Simulation summary

crystal; space group; system; functional; remark; ΔE_sub [eV]
MgRh2NiN; P4/mmm; Ga substituting for Ni, 1 in 6; r2SCAN; doubtful: it includes the strain energy of another functional's geometry; 0.35
NaAg2AlF6; R-3; Sr substituting for Na, 1 in 4; PET-MAD-S 1.6 (machine-learned potential); -; -1.90
Ag2CsBr3; Cmcm, no. 63; S atom occupying a Br lattice site (SBr) (4-fold site), sublattice concentration 1/12; MACE-MPA-0 (machine-learned potential); -; 1.37
Si4CGe3; Pmm2, no. 25; B atom occupying a C lattice site (BC), sublattice concentration 1/4; LDA; doubtful: it includes the strain energy of another functional's geometry; -0.67
Bi2Ba2O7; Imma, no. 74; Sb atom occupying a Bi lattice site (SbBi) (site 1 of 2), sublattice concentration 1/8; PET-MAD-S 1.6 (machine-learned potential); -; -2.18
Mg2Au4Sn; C2/m; Ag substituting for Au (next to 8 Au and 6 Mg), 1 in 24; r2SCAN; doubtful: it includes the strain energy of another functional's geometry; 0.10
CaPdRuGe2; I-4m2; In substituting for Pd, 1 in 5; r2SCAN+rVV10+SOC; -; 2.31
In8P4As3Sb; P3m1, no. 156; Se atom occupying an As lattice site (SeAs) (site 3 of 3), sublattice concentration 1/9; mBEEF; doubtful: it includes the strain energy of another functional's geometry; 0.36
Al3GaInSb5; P1, no. 1; Hg atom occupying an Al lattice site (HgAl) (site 3 of 3), sublattice concentration 1/9; MACE-MPA-0 (machine-learned potential); -; 0.65
RhIrLaAs2; Cmme, no. 67; Si atom occupying an As lattice site (SiAs) (4-fold site), sublattice concentration 1/12; rev-vdW-DF2; doubtful: it includes the strain energy of another functional's geometry; -0.59
MgSn3; I4/mmm; In substituting for Sn (site 2 of 2), 1 in 24; MACE-MPA-0 (machine-learned potential); -; -0.05
Ga3Bi; P4mm; Sb substituting for Bi, 1 in 8; optB88-vdW; doubtful: it includes the strain energy of another functional's geometry; 0.01
Ga2Au2MgSr; P-3m1, no. 164; Sn atom occupying a Mg lattice site (SnMg), sublattice concentration 1/9; r2SCAN; doubtful; 1.32
ZrSe3; P2_1/m, no. 11; Si atom occupying a Se lattice site (SiSe) (site 2 of 3), sublattice concentration 1/24; HSE06; doubtful: it includes the strain energy of another functional's geometry; 2.27
LaYO3; P-6m2; Sr substituting for La, 1 in 6; PBEsol; -; 3.14
In3Ga2P2As3; Cm; C substituting for P (next to 2 Ga and 2 In), 1 in 6; r2SCAN+rVV10+SOC; doubtful: it includes the strain energy of another functional's geometry; 3.10
Cs2MoF6; P-3m1; Ba substituting for Cs, 1 in 6; PBEsol; -; -1.85
Pd2BaP2; Cmme, no. 67; Co atom occupying a Pd lattice site (CoPd) (4-fold site), sublattice concentration 1/12; HSE06; doubtful: the cells may differ in a second way, such as a distortion that only some of them made, so their differences needn't come from the stated change; 0.69
K2FrAs; Fm-3m, no. 225; Cs atom occupying a K lattice site (CsK), sublattice concentration 1/16; PET-MAD-S 1.6 (machine-learned potential); -; 0.09
Mo4V3Ta; Pmmm, no. 47; Ti atom occupying a vanadium lattice site (Ti_V) (site 1 of 2), sublattice concentration 1/12; HSE06; doubtful: it includes the strain energy of another functional's geometry; 0.52
Y2CoNi3As4; C222; Sn substituting for As (site 3 of 3), 1 in 12; HSE06; -; 1.19
Ge7Si; Pm, no. 6; Al atom occupying a Ge lattice site (AlGe) (site 7 of 7), sublattice concentration 1/28; r2SCAN; -; 0.29
lautite (CuAsS); Pnma; P substituting for As, 1 in 16; PBEsol; -; -0.17
A15 AlMo3; -; In atom occupying an Al lattice site (InAl), sublattice concentration 1/8; r2SCAN+D3(BJ); -; 1.64
Ga4Ba; I4/mmm, no. 139; Ca atom occupying a Ba lattice site (CaBa), sublattice concentration 1/5; PET-MAD-S 1.6 (machine-learned potential); -; 0.63
Ba2SiSe4; P21/m; Ge substituting for Si, 1 in 4; PBEsol; -; 0.77
Mo2WSe2Te4; P-6m2, no. 187; As atom occupying a Te lattice site (AsTe) (site 2 of 2), sublattice concentration 1/16; PBEsol; doubtful: it includes the strain energy of another functional's geometry; 0.58
antiperovskite SnCa3O; Pm-3m, no. 221; Se atom occupying an O lattice site (SeO), sublattice concentration 1/7; SCAN+rVV10; doubtful: it includes the strain energy of another functional's geometry; 4.15
W2NCl8; P-1, no. 2; O atom occupying a N lattice site (ON), sublattice concentration 1/4; r2SCAN+rVV10; -; -1.97
CuAl2-type Cr2B; -; Cu atom occupying a Cr lattice site (CuCr), sublattice concentration 1/16; PBEsol; -; 1.49
TiTe2; P6_3mc, no. 186; As atom occupying a Te lattice site (AsTe) (site 1 of 2), sublattice concentration 1/16; r2SCAN+D3(BJ); -; 0.75
AlIn5As2Sb4; P1, no. 1; P atom occupying a Sb lattice site (PSb) (site 2 of 4), sublattice concentration 1/12; SevenNet-l3i5 (machine-learned potential); -; -0.37